Computed values

formula & space group & system & method & remark & result \\
\hline
gaseous VCl3(NiPr2) & - & name: trichloro(diisopropylamido)vanadium & binary-encounter-Bethe (BEB) theory on Hartree-Fock orbitals with an ωB97M-V threshold & not checked against measurements; its ionization threshold is unsure & ionization rate constant K$_{iz}$ for Maxwellian electrons at T$_e$ = 2 eV 5.5e-16 m³/s; ionization rate constant K$_{iz}$ for Maxwellian electrons at T$_e$ = 3 eV 4.7e-15 m³/s; ionization rate constant K$_{iz}$ for Maxwellian electrons at T$_e$ = 5 eV 3.3e-14 m³/s; ionization rate constant K$_{iz}$ for Maxwellian electrons at T$_e$ = 10 eV 1.8e-13 m³/s \\
4H-CSi & - & substitutional ruthenium impurity at the silicon site, 4H polytype, charge -1, spin 1/2, on the hexagonal site of Si, about Cs symmetry, nucleus: Si with 4 C at 1.87 to 1.90 Å, 3.09 Å from the atom with the most spin, mean of 2 alike & HSE06 & the isotropic part lacks core polarization & ²⁹Si Fermi contact term -11.0 MHz; anisotropic HF interaction constant b for ²⁹Si (defined by A∥ = a + 2b) -0.70 MHz \\
monoclinic Ga$_2$O$_3$ & - & interstitial hydrogen complexed with a substitutional zirconium impurity at the gallium site, charge 0, at a 6-fold site of Ga, Cs symmetry, local vibrational mode: the 3rd highest of 3 & r2SCAN & - & kinetic energy distribution (KED) fraction for the H atom in the defect 0.95 \\
amorphous indium zinc oxide with an atomic In:Zn ratio of 1:3 & - & O atom (bonded to 2 In and 2 Zn; to 3 In and 1 Zn without the defect; 3.77 Å from the defect) at interstitial H (charge -1; as a hydroxyl; nearest metals Zn at 2.3 Å, Zn at 2.4 Å, Zn at 2.4 Å, In at 2.7 Å and Zn at 2.8 Å) & HSE06 on r²SCAN geometries & such values missed their lab check; a learned potential made the glass; it may ionize in a larger cell; metals trap two of the electrons, and in HSE06 such forms are almost never as stable as charge +1; includes a lasting rearrangement of the glass & ¹⁷O C_Q -3.58 MHz \\
cubic CuZn & Pm$\bar{3}$m & (111) cleavage, cleavage between adjacent Zn and Cu planes spaced 0.84 Å apart & r2SCAN & not checked against measurements & unrelaxed work of separation (both surfaces combined) 3.60 J m⁻²; maximum traction under rigid separation 19.5 GPa; displacement jump at peak traction 0.6 angstrom; unrelaxed cleavage energy per broken bond 0.28 eV \\
gas-phase dissociation Nb(tBu)F4 → Nb(tBu)F3 + F & - & - & B2GP-PLYP-D3(BJ)//ωB97X-D3(BJ) & not checked against measurements & bond cleavage energy at 0 K 5.35 eV \\
reaction RuCl* → Ru* + Cl* on Ru/Si-terminated CsCl-type RuSi(110) precovered with 14.4 Si per nm² & - & slab cell with a surface area of 0.97 nm² & rev-vdW-DF2 & this method missed its lab check on clean surfaces' barriers; the surface itself rearranges & E$_a$,rev (from separately adsorbed products) 0.35 eV; E$_{TS}$(covered) − E$_{TS}$(clean), both relative to the gas phase -2.43 eV \\
cubic BN & F$\bar{4}$3m & N primary knock-on atom (PKA), 184-atom simulation box at 0 K, 4 bonded B neighbours, impulse along [0.17 -1 0.01] at 48° to the direction towards one of them, N atom 3.6 Å forward along the recoil axis and 0.6 Å off it & r²SCAN molecular dynamics & not checked against measurements; from the kinematics of one head-on collision with a free atom & minimum hydrogen ion kinetic energy to reach the recoil threshold for any stable defect 113 eV; minimum helium ion kinetic energy to reach the recoil threshold for any stable defect 41.1 eV; minimum boron ion kinetic energy to reach the recoil threshold for any stable defect 28.9 eV; minimum fluorine ion kinetic energy to reach the recoil threshold for any stable defect 29.1 eV; minimum argon ion kinetic energy to reach the recoil threshold for any stable defect 36.9 eV; minimum arsenic ion kinetic energy to reach the recoil threshold for any stable defect 53.5 eV \\
c-Si & - & substitutional selenium complexed with substitutional sulfur, charge +1, spin 1/2, about C3v symmetry, nucleus: Se with 3 Si at 2.41 Å, part of the defect, 4.19 Å from the atom with the most spin & HSE06 & probably depends on the cell's size; sensitive to the k-mesh; the isotropic part lacks core polarization; in a test radical the isotropic part was over 25% off the all-electron value & ⁷⁷Se A-tensor principal component of least magnitude 520 MHz; principal value of A(⁷⁷Se) of intermediate magnitude 520 MHz; largest-magnitude principal value of the ⁷⁷Se hyperfine tensor 538 MHz \\
In-Ga-Zn oxide (amorphous, 1:3:6 metal atomic ratio) & - & O atom (bonded to 2 Ga and 1 Zn; 3.23 Å from the defect) at an O vacancy (charge +2; the missing O was bonded to 2 Ga and 2 Zn; nearest metals Zn at 2.1 Å, Ga at 2.5 Å, Zn at 2.5 Å, Ga at 3.3 Å and Ga at 3.3 Å) & r2SCAN & such values missed their lab check; a learned potential made the glass; includes a lasting rearrangement of the glass & ¹⁷O C_Q 5.88 MHz; η (EFG) 0.54 \\
fcc Cu Σ7(321)[$\bar{1}$11] symmetric tilt GB with Mn solute & - & Cu-site substitution, solute areal density 1.05 nm⁻² & PBEsol + Landauer transport & the same calculation in r2SCAN missed its lab check on pure metals' clean boundaries; the functionals differ widely on the added resistance; what a magnetic solute adds depends strongly on the functional; may not be converged & segregation-induced change in GB specific resistance 0.022 fΩ m²; ASR (area-specific resistance) 0.177 fΩ m²; mean electron reflection probability 16.9 %; conductance per area from the Landauer formula 0.9522 ×10¹⁵ S/m² \\
hydroxylated m-HfO$_2$(001) at a bridging OH coverage of 7.6 nm⁻² & - & Si atom (in Cl5Si2; bonded to 2 Cl and Si, and to 3 O of the surface) of the adsorbed product of the step O-H* + Si2Cl6 → O-Si(SiCl3)Cl2* + HCl (SiCl3 = trichlorosilyl), 0.95 nm⁻² coverage & PBEsol ΔSCF on r²SCAN+rVV10 geometries & its lab check passed, but had no case like this; the product may have lower forms & E$_B$(Si 2p3/2) (adsorbate-free surface E$_{vac}$ = 0, calibrated to one experimental line) 107.02 eV \\
reaction Ir(EtCp)(cod)* → Ir(cyclo[C(CHCH3)CHCHCHCH])(cod)* + H* on Ir(211) precovered with 5.5 H per nm² & - & 1.82 nm² cell, cod: 1,5-cyclooctadiene & r²SCAN+rVV10//rev-vdW-DF2 & the same calculation in rev-vdW-DF2 missed its lab check on clean surfaces' barriers; an adsorbate's ring lies on the surface, and has nearly left its metal & barrier height from the adsorbed reactant to the transition state 0.63 eV \\
ordered Hf$_{0.5}$Zr$_{0.5}$O$_2$ & Pc & interstitial hydrogen complexed with a substitutional tantalum impurity at the hafnium site, polar orthorhombic phase, Hf and Zr in alternate (001) planes, charge -1, spin 1/2, about C1 symmetry, nucleus: O with 1 Ta at 2.05 Å, 2 Zr at 2.05 to 2.13 Å and 1 H at 2.28 Å, 2.05 Å from the atom with the most spin & r²SCAN on HSE06 geometries & - & ¹⁷O quadrupole coupling constant 2.41 MHz; Voronoi atomic spin population ρ 0.052 electrons \\
amorphous gallium zinc oxide with an atomic Ga:Zn ratio of 5:1 & - & O atom (neighbours Ga at 1.81 Å (which has 4 O), Zn at 1.96 Å (4 O), Zn at 2.13 Å (6 O)), melt-quench model no. 5, without defects & LAK ΔSCF on r²SCAN geometries & not checked against measurements; a learned potential made the glass & O 1s core-level binding energy shift relative to the O average in the defect-free film -0.62 eV \\
tetragonal AsTa & I4$_1$md & free-standing [100] NW (diameter 1.86 nm), modeled as a periodic Ta$_{27}$As$_{27}$ cell of 54 atoms & r2SCAN & this method missed its lab check on elements' work functions; partly reconstructed from the ideal cut; magnetic here, unlike the bulk, perhaps spuriously & work function Φ 4.23 eV \\
hexagonal La2O3 & P-3m1 & Al on La's site next to Hf on La's site, charge -1, atom: O with 1 Al at 1.77 Å, 1 Hf at 2.34 Å and 2 La at 2.48 to 2.49 Å, 1.8 Å from the defect & r²SCAN ΔSCF & such values missed their lab check & O 1s core-level shift relative to the same site in the perfect crystal 0.50 eV; O 1s core-level binding energy shift relative to the average over O sites in the perfect crystal 0.63 eV; initial-state O 1s binding-energy shift with respect to the corresponding site in the pristine crystal 0.21 eV; final-state term of the O 1s CLS (referenced to the equivalent site in the defect-free bulk) 0.29 eV \\
Si3Ge (P-4m2) with Te on 0.521% of the Si sites (1.9×10²⁰ cm⁻³) & - & ordered alloy, periodic array of neutral dopants, site beside 2 Si and 2 Ge, at the undoped r2SCAN lattice, site symmetry mm2, no spin-orbit coupling & LAK on r²SCAN geometries & not checked against measurements; another form is close in energy, and other methods may prefer it & v$_{doped}$/v$_{undoped}$ (band velocity at the Fermi surface, supercell folding corrected) 0.92; band-unfolding weight on the Fermi surface 75 %; tellurium admixture in the band at the Fermi energy 5.4 %; replaced-atom character of the undoped band at the Fermi surface 0.4 % \\
rutile (O$_2$Ti) & - & substitutional cobalt impurity at the titanium site, spin magnetic moments of 4 and 3 μB in charge states -1 and -2, respectively & r2SCAN & the spin is unsure; a lower electronic state was found; depends on the cell's size; the host also self-traps holes; from an extrapolated curve; such barriers missed their lab check, and real ones can be far lower & classical barrier for hole capture at charge state -2 (configuration-coordinate diagram) 0.03 eV \\
complex of Ni(CH$_2$CHCH$_2$)Cl with Si(CH$_2$CHCH$_2$)(CH$_3$)$_3$ formed when Ni(CH$_2$CHCH$_2$)$_2$ and SiCl(CH$_3$)$_3$ exchange ligands in the gas phase & - & spin singlet & ωB97X-D3(BJ) & - & r(Si–C) for the bond made in the reaction 1.89 angstrom; bond order (Mayer) of the Si–C bond formed on going from reactants to products 1.02 \\
rutile GeO$_2$ & P4$_2$/mnm & missing germanium atom complexed with a substitutional silicon impurity at the germanium site, charge -3, spin 1/2, about C1 symmetry, nucleus: Ge with 6 O at 1.77 to 1.95 Å, 3.55 Å from the atom with the most spin & DD-PBE0 on HSE06 geometries & - & C$_Q$(⁷³Ge) 48.9 MHz; Voronoi atomic spin population ρ 0.000 electrons \\
sapphire (Al$_2$O$_3$) & - & substitutional zirconium impurity at the aluminum site complexed with a substitutional zirconium impurity at the aluminum site, most stable configuration of each charge state & HSE06 & the spin is unsure; not checked against measurements & E(+/0) - E$_{VBM}$ 5.58 eV; pressure coefficient of the energy separation from the VBM up to the (+1/0) level 6 meV/GPa; rate of change with pressure of E$_C$ − E$_T$ for the (+1/0) level 45 meV/GPa \\
low-density a-SiO$_2$ & - & reaction Si-O + H2 → Si-H + H-O of one molecule with one Si-O bond, single typical site: bond length 1.61 Å, Si under attack with 4 O neighbors, departing O with 2 Si neighbors and a bond angle of 146° & r²SCAN+rVV10 & the glass is a bond-switching model; the attacked bond doesn't fully break & calculated electronic gap of the cell at k = 0 in the transition state (TS) 5.54 eV; calculated supercell band gap at Γ in the product state 5.98 eV \\
clean p(2×2)-reconstructed Si$_{0.5}$Ge$_{0.5}$(100) surface with asymmetric dimers & - & C atom (bonded to H and 2 C, and to Ge of the surface) of intact adsorbed RuCp2, 0.82 nm⁻² coverage & HSE06 ΔSCF on r²SCAN+rVV10 geometries & its lab check passed, but had no case like this; one random arrangement of the alloy; partly dissociated, with a bond stretched by over 18% & E$_B$(C 1s) (adsorbate-free surface E$_{vac}$ = 0, calibrated to one experimental line) 289.28 eV \\